[HSE06] rhombohedral AuMgBa2 (#160), Zn_Mg center, substituted fraction x = 1/7: DOS near EF (about ±0.4 eV) = 0.798 states/eV per atom
[PBEsol] monoclinic HgNaCsTe2 (#12), V_Cs× center, 30-atom supercell, referenced to the pure elements: defect formation energy = 3.29 eV
[PBEsol] tetragonal BeCN2 (#119) (remark: without LO-TO splitting): highest Γ-point phonon frequency = 2128 cm-1
[AM05] tetragonal AlPdRhZr (#119), (100) surface, 8.3 Å thin film (remark: doubtful: it includes the strain energy of another functional's geometry): surface energy γ = 2.01 J/m^2
[rev-vdW-DF2] SrMgAgAl2 (Imm2): DOS near EF (about ±0.4 eV) = 0.471 states/eV per atom
[HSE06] V2Ta3C5, (100) slab, thickness ≈ 9 Å, indexed as {211} in the underlying cubic cell, W substituted for the outermost Ta: calculated band gap Eg = 0.00 eV
[PBEsol] TiMoSn (I4/mmm), neutral Sn vacancy, 30-atom cell: DOS near EF (about ±0.4 eV) = 0.823 states/eV per atom
[PBEsol] monoclinic SnGeHf2Br12 (#12) (remark: doubtful): conduction-band effective mass = 0.56 mₑ